{"compound": "Ca-Pd compound Ca2Pd", "space_group": "P31m", "system": "Ag substituting for Pd (site 2 of 2), 1 out of 9", "method": "r2SCAN-L", "density of states N(E) averaged over approximately E_F ± 0.4 eV [states/eV per atom]": 0.522}
{"compound": "strontium ruthenium iron oxide Sr4RuFeO8", "space_group": "Cmmm", "system": "neutral O-site vacancy (next to 1 Fe), 28-atom supercell, referenced to the pure elements", "method": "r²SCAN", "energy of formation [eV]": 3.29}
{"compound": "calcium magnesium sulfide Ca2MgS3", "space_group": "P-3m1", "method": "GGA-PBEsol", "volume [A^3/atom]": 20.6}
{"compound": "Nb-Rh-Pt compound Nb2Rh5Pt5", "space_group": "C2/m", "method": "PET-MAD-S 1.6 (machine-learned potential)", "bulk modulus B [GPa]": 234}
{"compound": "C-type yttria", "system": "Sn substituting for Y (site 1 of 2), 1 out of 16", "method": "rev-vdW-DF2", "remark": "doubtful: it includes the strain energy of another functional's geometry", "substitution energy E_sub [eV]": 6.53}
{"compound": "mercury arsenide HgAs2", "space_group": "P-3m1", "system": "(11-20) slab, 7.4 Å thick film", "method": "PET-OMAD-S+D3(BJ) (machine-learned potential)", "surface energy σ [J/m2]": 0.70}
{"compound": "Pt-In compound Pt3In", "space_group": "C2/m", "system": "Sn substituting for In, 1 out of 8", "method": "PET-MAD-S 1.6 (machine-learned potential)", "substitution energy E_sub [eV]": 0.15}
{"compound": "Hg7Se2Te5", "space_group": "P1", "system": "vanadium substituting for Hg (site 5 of 7), 1 out of 14", "method": "MACE-MPA-0 (machine-learned potential)", "substitution energy E_sub [eV]": 0.39}
{"compound": "La-Rh-Co-Au compound La6Rh2CoAu", "space_group": "R3", "system": "Pd substituting for Rh (next to 1 Au and 6 La), 1 out of 8", "method": "r2SCAN+SOC", "density of states N(E) averaged over approximately E_F ± 0.4 eV [states/eV per atom]": 0.827}
{"compound": "lanthanum gallium selenide LaGaSe2", "space_group": "Pmn2_1", "system": "neutral H interstitial, 32-atom supercell, referenced to the pure elements", "method": "HSE", "remark": "doubtful: it includes the strain energy of another functional's geometry", "energy of formation [eV]": 1.15}
{"compound": "BaRh2GaAs", "space_group": "I4mm", "system": "Al substituting for Ga, 1 in 5", "method": "HSE", "substitution energy E_sub [eV]": -0.07}
{"compound": "palladium ditelluride", "space_group": "Pa-3", "system": "Bi substituting for Te, 1 out of 16", "method": "r²SCAN", "calculated energy separation between the highest filled and lowest empty states [eV]": 0.000}